Computed values

amorphous oxide of In and Ga in the atomic ratio 1:2, O atom (bonded to 1 In and 2 Ga; 3.14 Å from the defect) at interstitial H (charge +1; as a hydroxyl; nearest metals Ga at 2.2 Å, Ga at 2.4 Å, Ga at 2.5 Å, In at 2.9 Å and Ga at 3.3 Å) by DFT-r2SCAN (remark: such values missed their lab check; a learned potential made the glass) => quadrupole coupling C_Q of ¹⁷O 4.59 MHz, field-gradient asymmetry η 0.32
bare Cu(100), O atom (bonded to O, and to 2 Cu of the surface; one of 2 alike) of intact adsorbed O3, coverage 0.99 per nm² by PBEsol ΔSCF on r2SCAN+rVV10 geometries (remark: not checked against measurements; at best metastable, as a reacted form is lower) => core-level O 1s binding-energy shift (relative to O bonded to O in gaseous O3, after adding the adsorbate-free surface's work function) -6.02 eV
amorphous multicomponent oxide with In, Ga and Zn cations in a mole ratio of 5:1:3, O atom (neighbours Ga at 1.81 Å (which has 4 O), In at 2.10 Å (5 O), In at 2.16 Å (6 O)), pristine structure from quench run 5, 1 eV line broadening, absolute energy scale set by the measured peak of ZnO by r2SCAN with half a core hole (remark: not checked against measurements; a learned potential made the glass) => peak cross-section of the O K-edge absorption (1st of 3 peaks) 0.90 Mb, peak cross-section of the O K-edge absorption (2nd of 3 peaks) 0.97 Mb, peak cross-section of the O K-edge absorption (3rd of 3 peaks) 0.51 Mb
amorphous multicomponent oxide with In, Ga and Zn cations in a mole ratio of 2:1:3, O atom (bonded to 1 In and 3 Zn; 2.74 Å from the defect) at interstitial H (charge -1; as H on metal; nearest metals Ga at 1.6 Å, In at 1.9 Å, Zn at 2.7 Å, Zn at 3.0 Å and Ga at 3.2 Å) by LAK on r2SCAN geometries (remark: such values missed their lab check; a learned potential made the glass; usually not the lowest form at this charge) => quadrupole coupling C_Q of ¹⁷O 2.09 MHz